Computed values

formula  case  method  remark  result
methylated a-SiO2 slab modeling SiOCH, bearing 2.8 Si-CH3 groups and 1.4 OH groups per nm²  reaction O-H* + Ru(EtCp)2 → O-Ru(EtCp)* + EtCpH (Ru(EtCp)2 = bis(ethylcyclopentadienyl)ruthenium) at a full inhibitor layer of hexamethyldisilazane (bound by SiMe3(NHSiMe3) + H* → SiC3H9* + SiC3H11N; 0.7 per nm²), cell footprint 1.45 nm²  r2SCAN+rVV10  not checked against measurements; one patch of a glass that a learned potential made; the slab may have a lower form  saddle-point energy relative to the isolated reactants 1.76 eV; activation barrier relative to the adsorbed state 2.48 eV; shift of the transition-state energy by the inhibitor, inhibited less uninhibited surface, each at its best site 0.58 eV; reaction energy to the adsorbed products, relative to the separated reactants 0.93 eV; reaction energy to the fully separated products, referenced to the separated reactants 2.53 eV
amorphous HfO2 with 6.7 OH/nm²  reaction Hf(NMe2)4 → HfC8H24N4(H)* (in which the surface's O-H bond parts, with what it took from the surface in brackets; Hf(NMe2)4 = tetrakis(dimethylamido)hafnium) at a full inhibitor layer of methanethiol (bound by MeSH + OH* → CH3S* + H2O; 3.3 per nm²), cell footprint 1.19 nm²  ωB97M-V//r2SCAN+rVV10  not checked against measurements; from a constrained structure, not a true saddle; one patch of a glass that a learned potential made  saddle-point energy relative to the isolated reactants -1.32 eV; shift of the transition-state energy by the inhibitor, inhibited less uninhibited surface, each at its best site 1.32 eV
clean W(110) surface  reaction C4H9* + H2O → C4H10 + OH* at a full inhibitor layer of butanethiol (bound by BuSH → C4H9* + S* + ½ H2; 2.7 per nm²), cell footprint 1.48 nm²  rev-vdW-DF2//r2SCAN+rVV10  r2SCAN+rVV10 missed its lab check on layers' densities and losses  saddle-point energy relative to the isolated reactants 0.39 eV; reaction energy to the adsorbed products, relative to the separated reactants -1.02 eV; reaction energy to the fully separated products, referenced to the separated reactants -0.58 eV; annealed-surface reaction energy, separated reactants to separated products -0.80 eV; gaseous product desorption energy 0.45 eV
clean Ru(0001) surface  reaction Ru(EtCp)2 → C14H17Ru* + H* (by C-H scission; Ru(EtCp)2 = bis(ethylcyclopentadienyl)ruthenium) at a full inhibitor layer of HCOOH (bound by HCOOH → CHO2* + ½ H2; 7.6 per nm²), cell footprint 1.57 nm²  optB88-vdW//r2SCAN+rVV10  not checked against measurements; from a constrained structure, not a true saddle  saddle-point energy relative to the isolated reactants 2.62 eV; activation barrier relative to the adsorbed state 3.66 eV; shift of the transition-state energy by the inhibitor, inhibited less uninhibited surface, each at its best site 4.29 eV
amorphous Si3N4 surface with 4.3 NH2 nm⁻² and 4.3 NH nm⁻²  reaction [C5H7O2]* + Mo(PhEt)2 → [C5H7O2]Mo(PhEt)* + PhEt (Mo(PhEt)2 = bis(ethylbenzene)molybdenum) at a full inhibitor layer of acetylacetone (enol) (bound by Hacac + NH2* → C5H7O2* + NH3; 3.4 per nm²), less one molecule per cell,, cell footprint 1.16 nm²  optB88-vdW//r2SCAN+rVV10  not checked against measurements; from a constrained structure, not a true saddle; its edge-sharing tetrahedra may be unusually reactive; one patch of a glass that a learned potential made; the slab has a lower form; the top may be a constrained point on the way into the layer  saddle-point energy relative to the isolated reactants 0.05 eV